{"formula": "Tl-doped 4H-SiC (P6₃mc, 1.56% of Si sites substituted, 7.6×10²⁰ cm⁻³)", "case": "uncharged dopants in a regular array, each on a hexagonal site next to 4 carbon atoms, r2SCAN lattice as before doping, 3m symmetry at the dopant, SOC ignored", "xc": "TASK on r2SCAN geometries", "remark": "not checked against measurements; another form is close in energy, and other methods may prefer it; its carriers are neither clearly free nor bound; the valence band edge is ill-defined", "computed average minority-spin in-gap impurity band energy relative to the VBM [eV]": 0.24, "computed offset from the valence band maximum to the lower edge of the minority-spin in-gap dopant band [eV]": 0.15, "computed in-gap IB maximum, E_max − Ev (minority spin) [eV]": 0.34, "filling fraction of the minority-spin dopant-induced band in the bandgap [%]": 18, "in-gap IB weight on Tl (minority spin, ↓) [%]": 13, "projection of the spin-down (minority) in-gap impurity band onto the atoms adjacent to Tl [%]": 30}
{"formula": "α-Ga2O3 (R-3c) with Ce on 6.25% of the Ga sites (2.6×10²¹ cm⁻³)", "case": "periodic array of neutral dopants, at the undoped r2SCAN lattice, no spin-orbit coupling", "xc": "HSE06 on r2SCAN geometries", "remark": "not checked against measurements; the valence band edge is ill-defined", "computed average minority-spin in-gap impurity band energy relative to the VBM [eV]": 0.20, "computed offset from the valence band maximum to the lower edge of the minority-spin in-gap dopant band [eV]": 0.00, "computed in-gap IB maximum, E_max − Ev (minority spin) [eV]": 0.32, "filling fraction of the minority-spin dopant-induced band in the bandgap [%]": 100, "in-gap IB weight on Ce (minority spin, ↓) [%]": 7, "projection of the spin-down (minority) in-gap impurity band onto the atoms adjacent to Ce [%]": 49}
{"formula": "C-substituted AlAs (F-43m, Al-site dopant fraction 6.25%, dopant concentration 1.4×10²¹ cm⁻³)", "case": "neutral dopants in a periodic supercell, undoped r2SCAN lattice parameters, without SOC", "xc": "HSE06 on r2SCAN geometries", "remark": "not checked against measurements", "computed average minority-spin in-gap impurity band energy relative to the VBM [eV]": 1.85, "computed offset from the valence band maximum to the lower edge of the minority-spin in-gap dopant band [eV]": 1.46, "computed in-gap IB maximum, E_max − Ev (minority spin) [eV]": 1.94, "filling fraction of the minority-spin dopant-induced band in the bandgap [%]": 7, "in-gap IB weight on C (minority spin, ↓) [%]": 23, "projection of the spin-down (minority) in-gap impurity band onto the atoms adjacent to C [%]": 38}
{"formula": "Sb_Zn-doped MgZnO₂ (Pmc21) at 12.5% site fraction, 2.6×10²¹ Sb/cm³", "case": "ordered alloy host, neutral periodic dopants, undoped r2SCAN lattice kept, Wyckoff site symmetry m, no SOC", "xc": "LAK on r2SCAN geometries", "remark": "not checked against measurements; the host is distorted throughout the cell; another form is close in energy, and other methods may prefer it", "computed average minority-spin in-gap impurity band energy relative to the VBM [eV]": 1.35, "computed offset from the valence band maximum to the lower edge of the minority-spin in-gap dopant band [eV]": 1.00, "computed in-gap IB maximum, E_max − Ev (minority spin) [eV]": 1.47, "filling fraction of the minority-spin dopant-induced band in the bandgap [%]": 100, "in-gap IB weight on Sb (minority spin, ↓) [%]": 29, "projection of the spin-down (minority) in-gap impurity band onto the atoms adjacent to Sb [%]": 58}
{"formula": "bulk AlP (F-43m) in which 1.56% of the aluminum sites are occupied by cadmium (impurity density 3.8×10²⁰ cm⁻³)", "case": "neutral dopants in a periodic supercell, undoped r2SCAN lattice parameters, without SOC", "xc": "LAK on r2SCAN geometries", "remark": "not checked against measurements; its carriers are neither clearly free nor bound; the valence band edge is ill-defined", "computed average minority-spin in-gap impurity band energy relative to the VBM [eV]": 0.09, "computed offset from the valence band maximum to the lower edge of the minority-spin in-gap dopant band [eV]": 0.00, "computed in-gap IB maximum, E_max − Ev (minority spin) [eV]": 0.18, "filling fraction of the minority-spin dopant-induced band in the bandgap [%]": 66, "in-gap IB weight on Cd (minority spin, ↓) [%]": 9, "projection of the spin-down (minority) in-gap impurity band onto the atoms adjacent to Cd [%]": 35}
{"formula": "4H-SiC (P63mc) doped with zinc to 1.3×10²¹ cm⁻³ (2.78% of the silicon sites)", "case": "uncharged dopants in a regular array, each on a hexagonal site next to 4 carbon atoms, r2SCAN lattice as before doping, 3m symmetry at the dopant, SOC ignored", "xc": "LAK on r2SCAN geometries", "remark": "not checked against measurements; another form is close in energy, and other methods may prefer it; the valence band edge is ill-defined", "computed average minority-spin in-gap impurity band energy relative to the VBM [eV]": 0.51, "computed offset from the valence band maximum to the lower edge of the minority-spin in-gap dopant band [eV]": 0.31, "computed in-gap IB maximum, E_max − Ev (minority spin) [eV]": 0.79, "filling fraction of the minority-spin dopant-induced band in the bandgap [%]": 4, "in-gap IB weight on Zn (minority spin, ↓) [%]": 17, "projection of the spin-down (minority) in-gap impurity band onto the atoms adjacent to Zn [%]": 40}